Computed values

| formula | symmetry | method | calculated band gap [eV] |
|---|---|---|---|
| MnAl5 | Pmma | r2SCAN | 0.00 |